Calculated properties

Cl/Cu(110) at a coverage of 5.6 atoms/nm², recoil ejection of Cl from the surface, PKA: outermost Cl with 2 Cl–Cu bonds to the surface, E_PKA = 4.052 eV, direction: outward normal, cell: 0.72 nm², temperature: 0 K, one trajectory
functional: r2SCAN molecular dynamics
local magnetic moment in the atomic spheres of the Cl at 13.05 fs: 0.00 μB
local magnetic moment in the atomic spheres of the Cl at 24.71 fs: 0.00 μB
local magnetic moment in the atomic spheres of the Cl at 42.17 fs: 0.00 μB
local magnetic moment in the atomic spheres of the Cl at 64.97 fs: 0.00 μB
local magnetic moment in the atomic spheres of the Cl at 87.19 fs: 0.41 μB

hydroxylated α-Al2O3(0001), with 15.3 bridging OH per nm², then modified (OH replaced by Cl: 0.7 per nm²), recoil ejection of Cl from the surface, outermost Cl coordinated to 1 Al of the surface, one run after a 6.358 eV kick straight out along the normal, lateral cell area 1.37 nm², 0 K
functional: r2SCAN molecular dynamics
local magnetic moment in the atomic spheres of the Cl at 8.8 fs: 0.00 μB
local magnetic moment in the atomic spheres of the Cl at 17.8 fs: 0.00 μB
local magnetic moment in the atomic spheres of the Cl at 26.8 fs: 0.00 μB
local magnetic moment in the atomic spheres of the Cl at 37.3 fs: 0.00 μB
local magnetic moment in the atomic spheres of the Cl at 46.3 fs: 0.00 μB
local magnetic moment in the atomic spheres of the Cl at 56.8 fs: 0.00 μB

Cl/Mo(110) at a coverage of 7.2 atoms/nm², recoil ejection of Cl from the surface, PKA: outermost Cl with 3 Cl–Mo bonds to the surface, E_PKA = 4.51 eV, direction: outward normal, cell: 0.84 nm², temperature: 0 K, one trajectory
functional: r2SCAN molecular dynamics
remark: the fragment may still share charge with the slab where its flight was stopped
local magnetic moment in the atomic spheres of the Cl at 10.47 fs: 0.00 μB
local magnetic moment in the atomic spheres of the Cl at 22.95 fs: 0.00 μB
local magnetic moment in the atomic spheres of the Cl at 37.62 fs: 0.00 μB
local magnetic moment in the atomic spheres of the Cl at 51.96 fs: 0.00 μB
local magnetic moment in the atomic spheres of the Cl at 71.99 fs: 0.00 μB
local magnetic moment in the atomic spheres of the Cl at 94.9 fs: 0.00 μB